Calculated properties

Lu<sub>5</sub>NiPb<sub>3</sub> (P6<sub>3</sub>/mcm, No. 193), r2SCAN structure by PBEsol + Boltzmann transport with a constant relaxation time (remark: the same calculation in r2SCAN missed its lab check on Hall coefficients for a constant mean free path) => ordinary R<sub>H</sub> at 295 K (H ∥ a, low-field limit, negative if electron-like) -5.95 ×10⁻¹⁰ m³/C, ordinary weak-field Hall coefficient at 295 K with the field along the c axis (negative for electron-like carriers) -5.72 ×10⁻¹⁰ m³/C, ordinary ⟨R<sub>H</sub>⟩ (295 K, B → 0, orientation average) -5.88 ×10⁻¹⁰ m³/C
MgOs<sub>3</sub>B<sub>4</sub> (Cmcm, No. 63), r2SCAN structure, axes a < c < b by r2SCAN + Boltzmann transport with a constant mean free path (remark: this method missed its lab check; the bands' parts of the mean Hall coefficient nearly cancel, so unequal scattering could change even its sign; so anisotropic that a polycrystal's value can lie far from the mean) => ordinary R<sub>H</sub> at 295 K (H ∥ a, low-field limit, negative if electron-like) -3.00 ×10⁻¹⁰ m³/C, 295 K ordinary Hall coeff. (low field, B along b, − for electrons, + for holes) 2.08 ×10⁻¹⁰ m³/C, ordinary weak-field Hall coefficient at 295 K with the field along the c axis (negative for electron-like carriers) -0.377 ×10⁻¹⁰ m³/C, ordinary ⟨R<sub>H</sub>⟩ (295 K, B → 0, orientation average) -0.433 ×10⁻¹⁰ m³/C
beta′-NbRu, r2SCAN structure by r2SCAN + SOC + Boltzmann transport with a constant mean free path (remark: the same calculation in r2SCAN missed its lab check; the lattice has imaginary phonons at 295 K in one or more functionals; the mean Hall coefficient's sign depends on the scattering that is assumed) => ordinary R<sub>H</sub> at 295 K (H ∥ a, low-field limit, negative if electron-like) -0.424 ×10⁻¹⁰ m³/C, ordinary weak-field Hall coefficient at 295 K with the field along the c axis (negative for electron-like carriers) -0.582 ×10⁻¹⁰ m³/C, ordinary ⟨R<sub>H</sub>⟩ (295 K, B → 0, orientation average) -0.477 ×10⁻¹⁰ m³/C
HfPtSi (Pnma, No. 62), r2SCAN structure, axes b < a < c by HSE06 + Boltzmann transport with a constant mean free path (remark: the same calculation in r2SCAN missed its lab check; its Fermi surface is small, so slight doping could change this greatly; the mean Hall coefficient's sign depends on the scattering that is assumed) => ordinary R<sub>H</sub> at 295 K (H ∥ a, low-field limit, negative if electron-like) -82.4 ×10⁻¹⁰ m³/C, 295 K ordinary Hall coeff. (low field, B along b, − for electrons, + for holes) 84.4 ×10⁻¹⁰ m³/C, ordinary weak-field Hall coefficient at 295 K with the field along the c axis (negative for electron-like carriers) 104 ×10⁻¹⁰ m³/C, ordinary ⟨R<sub>H</sub>⟩ (295 K, B → 0, orientation average) 35.2 ×10⁻¹⁰ m³/C
MoP<sub>4</sub> (C2/c, No. 15), r2SCAN structure, axes a < c < b by HSE06 + Boltzmann transport with a constant relaxation time (remark: the same calculation in r2SCAN missed its lab check on Hall coefficients for a constant mean free path; its Fermi surface is small, so slight doping could change this greatly; this method found a gap on its coarse mesh, which may be false; a component's sign depends on the scattering that is assumed) => ordinary ⟨R<sub>H</sub>⟩ (295 K, B → 0, orientation average) -1400 ×10⁻¹⁰ m³/C
AgMo6Te6 (C2/m), r2SCAN structure, axes b < c < a by LAK + Boltzmann transport with a constant mean free path (remark: the same calculation in r2SCAN missed its lab check; without dispersion, so weakly bound layers or chains may lie too far apart; the mean Hall coefficient's sign depends on the scattering that is assumed; so anisotropic that a polycrystal's value can lie far from the mean) => ordinary ⟨R<sub>H</sub>⟩ (295 K, B → 0, orientation average) 6.02 ×10⁻¹⁰ m³/C
Sc<sub>2</sub>Au<sub>2</sub>Sn (P4/mbm, No. 127), r2SCAN structure by r2SCAN + SOC + Boltzmann transport with a constant relaxation time (remark: the same calculation in r2SCAN missed its lab check on Hall coefficients for a constant mean free path; so anisotropic that a polycrystal's value can lie far from the mean) => ordinary R<sub>H</sub> at 295 K (H ∥ a, low-field limit, negative if electron-like) -1.38 ×10⁻¹⁰ m³/C, ordinary weak-field Hall coefficient at 295 K with the field along the c axis (negative for electron-like carriers) 5.78 ×10⁻¹⁰ m³/C, ordinary ⟨R<sub>H</sub>⟩ (295 K, B → 0, orientation average) 1.00 ×10⁻¹⁰ m³/C
LiZnGe (P-6m2, No. 187), r2SCAN structure by LAK + Boltzmann transport with a constant relaxation time (remark: the same calculation in r2SCAN missed its lab check on Hall coefficients for a constant mean free path; so anisotropic that a polycrystal's value can lie far from the mean) => ordinary R<sub>H</sub> at 295 K (H ∥ a, low-field limit, negative if electron-like) 6.68 ×10⁻¹⁰ m³/C, ordinary weak-field Hall coefficient at 295 K with the field along the c axis (negative for electron-like carriers) 4.35 ×10⁻¹⁰ m³/C, ordinary ⟨R<sub>H</sub>⟩ (295 K, B → 0, orientation average) 5.91 ×10⁻¹⁰ m³/C
YMgAg (P-62m, No. 189), r2SCAN structure by PBEsol + Boltzmann transport with a constant relaxation time (remark: the same calculation in r2SCAN missed its lab check on Hall coefficients for a constant mean free path; so anisotropic that a polycrystal's value can lie far from the mean) => ordinary R<sub>H</sub> at 295 K (H ∥ a, low-field limit, negative if electron-like) 4.18 ×10⁻¹⁰ m³/C, ordinary weak-field Hall coefficient at 295 K with the field along the c axis (negative for electron-like carriers) 11.1 ×10⁻¹⁰ m³/C, ordinary ⟨R<sub>H</sub>⟩ (295 K, B → 0, orientation average) 6.50 ×10⁻¹⁰ m³/C
ZrIrSi (Pnma, No. 62), r2SCAN structure, axes b < a < c by r2SCAN + Boltzmann transport with a constant mean free path (remark: this method missed its lab check; the mean Hall coefficient's sign depends on the scattering that is assumed; the bands' parts of the mean Hall coefficient nearly cancel, so unequal scattering could change even its sign) => ordinary R<sub>H</sub> at 295 K (H ∥ a, low-field limit, negative if electron-like) -0.892 ×10⁻¹⁰ m³/C, 295 K ordinary Hall coeff. (low field, B along b, − for electrons, + for holes) 1.71 ×10⁻¹⁰ m³/C, ordinary weak-field Hall coefficient at 295 K with the field along the c axis (negative for electron-like carriers) -0.669 ×10⁻¹⁰ m³/C, ordinary ⟨R<sub>H</sub>⟩ (295 K, B → 0, orientation average) 0.051 ×10⁻¹⁰ m³/C
YMgPd (P-62m, No. 189), r2SCAN structure by PBEsol + Boltzmann transport with a constant mean free path (remark: the same calculation in r2SCAN missed its lab check; the mean Hall coefficient's sign depends on the scattering that is assumed; so anisotropic that a polycrystal's value can lie far from the mean) => ordinary R<sub>H</sub> at 295 K (H ∥ a, low-field limit, negative if electron-like) -1.85 ×10⁻¹⁰ m³/C, ordinary weak-field Hall coefficient at 295 K with the field along the c axis (negative for electron-like carriers) 4.60 ×10⁻¹⁰ m³/C, ordinary ⟨R<sub>H</sub>⟩ (295 K, B → 0, orientation average) 0.302 ×10⁻¹⁰ m³/C
Li7Ge2 (Cmmm), r2SCAN structure, axes c < a < b by HSE06 + Boltzmann transport with a constant mean free path (remark: the same calculation in r2SCAN missed its lab check; so anisotropic that a polycrystal's value can lie far from the mean) => ordinary R<sub>H</sub> at 295 K (H ∥ a, low-field limit, negative if electron-like) -13.8 ×10⁻¹⁰ m³/C, 295 K ordinary Hall coeff. (low field, B along b, − for electrons, + for holes) -8.52 ×10⁻¹⁰ m³/C, ordinary weak-field Hall coefficient at 295 K with the field along the c axis (negative for electron-like carriers) 13.1 ×10⁻¹⁰ m³/C, ordinary ⟨R<sub>H</sub>⟩ (295 K, B → 0, orientation average) -3.10 ×10⁻¹⁰ m³/C
rhodplumsite (Rh<sub>3</sub>Pb<sub>2</sub>S<sub>2</sub>), r2SCAN structure by LAK + Boltzmann transport with a constant relaxation time (remark: the same calculation in r2SCAN missed its lab check on Hall coefficients for a constant mean free path) => ordinary R<sub>H</sub> at 295 K (H ∥ a, low-field limit, negative if electron-like) -4.72 ×10⁻¹⁰ m³/C, ordinary weak-field Hall coefficient at 295 K with the field along the c axis (negative for electron-like carriers) 1.12 ×10⁻¹⁰ m³/C, ordinary ⟨R<sub>H</sub>⟩ (295 K, B → 0, orientation average) -2.77 ×10⁻¹⁰ m³/C
Hf<sub>3</sub>Sb (I-4, No. 82), r2SCAN structure by r2SCAN + Boltzmann transport with a constant mean free path (remark: this method missed its lab check; so anisotropic that a polycrystal's value can lie far from the mean) => ordinary R<sub>H</sub> at 295 K (H ∥ a, low-field limit, negative if electron-like) -7.67 ×10⁻¹⁰ m³/C, ordinary weak-field Hall coefficient at 295 K with the field along the c axis (negative for electron-like carriers) -6.90 ×10⁻¹⁰ m³/C, ordinary ⟨R<sub>H</sub>⟩ (295 K, B → 0, orientation average) -7.41 ×10⁻¹⁰ m³/C
MgAg2In (Fm-3m), r2SCAN structure by r2SCAN + SOC + Boltzmann transport with a constant mean free path (remark: the same calculation in r2SCAN missed its lab check; the lattice has imaginary phonons at 295 K in one or more functionals) => ordinary R<sub>H</sub> (295 K, B → 0) 2.36 ×10⁻¹⁰ m³/C
YIrGe<sub>2</sub> (Immm, No. 71), r2SCAN structure, axes a < b < c by LAK + Boltzmann transport with a constant mean free path (remark: the same calculation in r2SCAN missed its lab check; so anisotropic that a polycrystal's value can lie far from the mean) => ordinary R<sub>H</sub> at 295 K (H ∥ a, low-field limit, negative if electron-like) -24.5 ×10⁻¹⁰ m³/C, 295 K ordinary Hall coeff. (low field, B along b, − for electrons, + for holes) 4.71 ×10⁻¹⁰ m³/C, ordinary weak-field Hall coefficient at 295 K with the field along the c axis (negative for electron-like carriers) 3.95 ×10⁻¹⁰ m³/C, ordinary ⟨R<sub>H</sub>⟩ (295 K, B → 0, orientation average) -5.27 ×10⁻¹⁰ m³/C
ZrNbP (Pnma), r2SCAN structure, axes b < a < c by PBEsol + Boltzmann transport with a constant mean free path (remark: the same calculation in r2SCAN missed its lab check) => ordinary R<sub>H</sub> at 295 K (H ∥ a, low-field limit, negative if electron-like) -2.52 ×10⁻¹⁰ m³/C, 295 K ordinary Hall coeff. (low field, B along b, − for electrons, + for holes) -3.24 ×10⁻¹⁰ m³/C, ordinary weak-field Hall coefficient at 295 K with the field along the c axis (negative for electron-like carriers) -6.56 ×10⁻¹⁰ m³/C, ordinary ⟨R<sub>H</sub>⟩ (295 K, B → 0, orientation average) -4.11 ×10⁻¹⁰ m³/C
LiRhGa<sub>2</sub> (Fm-3m, No. 225), r2SCAN structure by PBEsol + Boltzmann transport with a constant relaxation time (remark: the same calculation in r2SCAN missed its lab check on Hall coefficients for a constant mean free path) => ordinary R<sub>H</sub> (295 K, B → 0) 0.978 ×10⁻¹⁰ m³/C
YNi2 (Fd-3m), r2SCAN structure by LAK + Boltzmann transport with a constant mean free path (remark: the same calculation in r2SCAN missed its lab check; the mean Hall coefficient's sign depends on the scattering that is assumed) => ordinary R<sub>H</sub> (295 K, B → 0) 1.84 ×10⁻¹⁰ m³/C
K<sub>3</sub>Au<sub>5</sub>Tl (Imma, No. 74), r2SCAN structure, axes a < c < b by LAK + Boltzmann transport with a constant relaxation time (remark: the same calculation in r2SCAN missed its lab check on Hall coefficients for a constant mean free path) => ordinary R<sub>H</sub> at 295 K (H ∥ a, low-field limit, negative if electron-like) -21.5 ×10⁻¹⁰ m³/C, 295 K ordinary Hall coeff. (low field, B along b, − for electrons, + for holes) -13.4 ×10⁻¹⁰ m³/C, ordinary weak-field Hall coefficient at 295 K with the field along the c axis (negative for electron-like carriers) -2.37 ×10⁻¹⁰ m³/C, ordinary ⟨R<sub>H</sub>⟩ (295 K, B → 0, orientation average) -12.4 ×10⁻¹⁰ m³/C
W<sub>2</sub>As<sub>3</sub> (C2/m, No. 12), r2SCAN structure, axes b < c < a by r2SCAN + SOC + Boltzmann transport with a constant relaxation time (remark: the same calculation in r2SCAN missed its lab check on Hall coefficients for a constant mean free path; a component's sign depends on the scattering that is assumed) => ordinary ⟨R<sub>H</sub>⟩ (295 K, B → 0, orientation average) 3.07 ×10⁻¹⁰ m³/C
ZrNiAl (P-62m), r2SCAN structure by LAK + Boltzmann transport with a constant mean free path (remark: the same calculation in r2SCAN missed its lab check; so anisotropic that a polycrystal's value can lie far from the mean) => ordinary R<sub>H</sub> at 295 K (H ∥ a, low-field limit, negative if electron-like) 0.415 ×10⁻¹⁰ m³/C, ordinary weak-field Hall coefficient at 295 K with the field along the c axis (negative for electron-like carriers) 103 ×10⁻¹⁰ m³/C, ordinary ⟨R<sub>H</sub>⟩ (295 K, B → 0, orientation average) 34.6 ×10⁻¹⁰ m³/C
SrPt2As2 (P4/nmm), r2SCAN structure by PBEsol + Boltzmann transport with a constant mean free path (remark: the same calculation in r2SCAN missed its lab check; so anisotropic that a polycrystal's value can lie far from the mean) => ordinary R<sub>H</sub> at 295 K (H ∥ a, low-field limit, negative if electron-like) 4.65 ×10⁻¹⁰ m³/C, ordinary weak-field Hall coefficient at 295 K with the field along the c axis (negative for electron-like carriers) -1.54 ×10⁻¹⁰ m³/C, ordinary ⟨R<sub>H</sub>⟩ (295 K, B → 0, orientation average) 2.59 ×10⁻¹⁰ m³/C
Nb<sub>5</sub>B<sub>6</sub> (Cmmm, No. 65), r2SCAN structure, axes a < c < b by PBEsol + Boltzmann transport with a constant relaxation time (remark: the same calculation in r2SCAN missed its lab check on Hall coefficients for a constant mean free path) => ordinary R<sub>H</sub> at 295 K (H ∥ a, low-field limit, negative if electron-like) -5.88 ×10⁻¹⁰ m³/C, 295 K ordinary Hall coeff. (low field, B along b, − for electrons, + for holes) -2.49 ×10⁻¹⁰ m³/C, ordinary weak-field Hall coefficient at 295 K with the field along the c axis (negative for electron-like carriers) -1.09 ×10⁻¹⁰ m³/C, ordinary ⟨R<sub>H</sub>⟩ (295 K, B → 0, orientation average) -3.15 ×10⁻¹⁰ m³/C